DFT-r2SCAN gives cubic Mn-Ti-Ga compound Mn₂TiGa [Fm-3m] an electronic density of states at the Fermi level N(E_F) of 0.69 per eV per atom.
DFT-r2SCAN gives MgTi2Pd8 [C2/m] an electronic density of states at the Fermi level N(E_F) of 0.62 per eV per atom.
DFT-r2SCAN gives orthorhombic Zr-Ni-Rh compound Zr₄Ni₃Rh [Pmm2] an electronic density of states at the Fermi level N(E_F) of 0.68 per eV per atom.
DFT-r2SCAN predicts that rhombohedral Zr-Rh-Sn compound Zr₂Rh₃Sn₂ [R3m] has an electronic density of states at the Fermi level N(E_F) of 0.51 per eV per atom.